Simulation summary

We ran r2SCAN on orthorhombic Bi3RhCa3 in Pmn21, orthorhombic and found that its volume is 29 Å³ per atom.
When NiCo3S4 in I-42m is calculated with r2SCAN+rVV10 (remark: the magnetic order is undecided), the largest atomic moment is 2.04 μB, the magnetisation is 0.09 T, the size of the spin polarisation at Fermi level is 100 % and the lead of parallel spins over the best other order is -69 meV per magnetic atom.
We ran HSE06 on monoclinic Mg2(CH2O2N)(BO3) in C2, monoclinic and found that its theoretical band gap is 6.5 eV.
We ran r2SCAN on the (0001) surface plane of rhombohedral sodium yttrium sulfide in R-3m, rhombohedral and found that its surface energy is 0.6 J/m².
We ran r2SCAN on hexagonal CdK5P2I in P63/mmc, hexagonal and found that its magnetic moment is 0.0 μB per atom.
When rhombohedral nickel stannate in R-3, rhombohedral is calculated with r2SCAN+U, the largest atomic moment is 1.71 μB, the magnetisation is 0.00 T and the lead of parallel spins over the best other order is -2 meV per magnetic atom.
When trigonal BiGeTe3 in P-31m, trigonal is calculated with r2SCAN+rVV10, the theoretical least direct gap is 0.53 eV.
We ran r2SCAN on the (110) surface plane of monoclinic barium tellurite in P21/m, monoclinic and found that its surface energy is 0.3 J/m².
We ran r2SCAN on the (101) surface plane of tetragonal Ir2NiCo in I-4m2, tetragonal and found that its surface energy is 2.6 J/m².
When tetragonal Ti2TlO2 in I4/mmm, tetragonal is calculated with r2SCAN, the magnetic moment is 0.0 μB per atom.
When triclinic BiYO in P-1, triclinic is calculated with r2SCAN+rVV10, the magnetic moment is 0.0 μB per atom.
When monoclinic V2RuO5 in P2/c, monoclinic is calculated with HSE06 (remark: the magnetic order is undecided), the magnetic moment is 0.4 μB per atom.
When orthorhombic ZrInMgN3 in Pmma, orthorhombic is calculated with r2SCAN, the density is 6.37 g/cm³, the energy above competing phases is 75 meV/atom and the cohesive energy is 5.06 eV/atom.
We ran r2SCAN on tetragonal Cr7Ge in P-4m2, tetragonal and found that its volume is 13 Å³ per atom.
When monoclinic ZrSc2MgSe6 in C2, monoclinic (without spin polarization) is calculated with r2SCAN+rVV10, the formation energy is -1.7 eV per atom.
We ran r2SCAN+U on triclinic FeNiCs2O4 in P-1, triclinic and found that its largest atomic moment is 3.61 μB and its magnetisation is 0.00 T.
When the (0001) surface of ZrNb3Fe6Ga2 in P3m1 is calculated with r2SCAN, the surface energy is 2.3 J/m².
When the (11-1) surface plane of monoclinic boron sulfide in Cc, monoclinic is calculated with r2SCAN, the surface energy is 0.1 J/m².
When triclinic Hf2FeCuO6 in P-1, triclinic is calculated with r2SCAN+U, the density is 7.90 g/cm³ and the energy above competing phases is 71 meV/atom.
We ran r2SCAN on monoclinic GaBa2Se3 in C2, monoclinic and found that its magnetic moment is 0.0 μB per atom.
When CaB4O7 in P41212 is calculated with HSE06, the magnetic moment is 0.0 μB per atom.
When monoclinic ordered BeGa0.5Al2.5SiN5 in P21, monoclinic is calculated with r2SCAN, the energy above competing phases is 30 meV/atom.
We ran r2SCAN+rVV10 on HfMo2O5 in P-1 and found that its density is 8.40 g/cm³, its energy above competing phases is 50 meV/atom and its cohesive energy is 6.73 eV/atom.
We ran r2SCAN on orthorhombic ordered Mg0.5Zn2.5Os in Amm2, orthorhombic and found that its density is 10.86 g/cm³, its energy above competing phases is 201 meV/atom, its cohesive energy is 3.07 eV/atom and its states at Fermi level is 0.40 per eV per atom.
We ran PBEsol on tetragonal Ga4ZnMnTi2 in P4/mmm, tetragonal and found that its volume is 14 Å³ per atom.
When monoclinic AlGaS3 in Cc, monoclinic is calculated with HSE06, the theoretical band gap is 3.4 eV.
When Cs2Ag2PaTe4 in C222 is calculated with r2SCAN+rVV10 (remark: the magnetic order is undecided), the magnetic moment is 0.0 μB per atom.
We ran r2SCAN on trigonal Mg3SbN in P-3m1, trigonal and found that its density is 4.09 g/cm³, its energy above competing phases is 37 meV/atom and its cohesive energy is 3.21 eV/atom.
When tetragonal VCrOI2 in P42/mmc, tetragonal is calculated with HSE06, the theoretical least direct gap is 2.12 eV.
We ran r2SCAN on monoclinic In2MgSr2N4 in C2/c, monoclinic and found that its magnetic moment is 0.0 μB per atom.
We ran r2SCAN on monoclinic Al2MgSiO6 in C2/m, monoclinic and found that its density is 3.63 g/cm³, its energy above competing phases is 89 meV/atom and its cohesive energy is 6.16 eV/atom.
When monoclinic BeB2O4 in Pc, monoclinic is calculated with AFQMC on cohesion (with the RPA's size correction), the cohesive energy by AFQMC is 6.53 eV per atom and the share of the cohesive energy that comes from correlation is 27 %.